| Compound | Symmetry | Theory | Remark | κ_e (Wiedemann–Franz, 300 K) [W/m-K] | K/μ | Longitudinal speed of sound [km/s] | Shear-wave speed c_s [km/s] | Mean sound velocity v_m [km/s] | Debye temperature [K] | κ_min [W/m-K] |
|---|---|---|---|---|---|---|---|---|---|---|
| ScMgAu2 | P4/mmm | DFT (r2SCAN) | metallic, and in good metals electrons carry most of the heat | 53 | 2.61 | 3.74 | 1.88 | 2.11 | 238 | 0.60 |